Task: estimate the HSE result for AgCuIn2 (P-6m2) (remark: doubtful).
Answer: mean magnitude of the group velocity on the Fermi surface 11.71 10⁵ m/s

Q: What does PBEsol+SOC give for L12 Ni₃Sn (Pm3̄m, no. 221) (+0.5% (001) biaxial strain)?
A: The mean magnitude of the group velocity on the Fermi surface is 1.435 10⁵ m/s.